Simulation summary

[r²SCAN+rVV10 shifted to the HSE06 gap] ordered CsI₀.₃₇₅Br₀.₆₂₅ [R-3m]: direct absorption onset at α = 1 μm⁻¹ = 5.13 eV, calculated absorption onset relative to the band gap = 0.07 eV, direct absorption onset at α = 10 μm⁻¹ = 5.68 eV, coefficient of direct absorption for 589 nm light = 0.00 per μm, photovoltaic efficiency limit of a 0.5 μm film from direct optical transitions = 0.0 %
[r²SCAN shifted to the HSE06 gap] FrRbSnO3 [C2/c]: direct absorption onset at α = 1 μm⁻¹ = 3.68 eV, calculated absorption onset relative to the band gap = 0.24 eV, direct absorption onset at α = 10 μm⁻¹ = 4.68 eV, coefficient of direct absorption for 589 nm light = 0.00 per μm, photovoltaic efficiency limit of a 0.5 μm film from direct optical transitions = 0.8 %